4H-carborundum, (Be_{Si} + Cl_{C}) complex, 4H polytype, charge 0, spin 1/2, on the hexagonal site of C and the quasi-cubic site of Si, about C1 symmetry, nucleus: C with 4 Si at 1.86 to 1.90 Å, 4.38 Å from the atom with the most spin by DD-PBE0 on HSE06 geometries => A_iso(¹³C) 27.8 MHz, b(¹³C) (where A∥ = a + 2b) 0.96 MHz, Voronoi spin population of the atom 0.013 electrons
diamond (carbon), W_{C} defect, charge -1, spin 1/2, about D2d symmetry, nucleus: C with 4 C at 1.50 to 1.56 Å, 2.58 Å from the atom with the most spin, mean of 4 alike by DD-PBE0 on HSE06 geometries => A_iso(¹³C) 56.9 MHz, b(¹³C) (where A∥ = a + 2b) 2.28 MHz, Voronoi spin population of the atom 0.024 electrons